formula & space group & system & functional & result \\
\hline
Sc2NS & P63/mmc, hexagonal & - & PBEsol & density of states within about 0.2 eV of the Fermi level 0.392 states/eV per atom; shear modulus (Hill average) 110.4 GPa; Young's modulus (Hill average) 266.4 GPa; elastic constant C11 283.2 GPa; elastic constant C12 79.22 GPa; elastic constant C13 83.92 GPa \\
ScPd14Ag & P4/mmm, tetragonal & neutral interstitial O, 32-atom cell, from the pure elements & PBEsol & defect formation energy 0.09 eV \\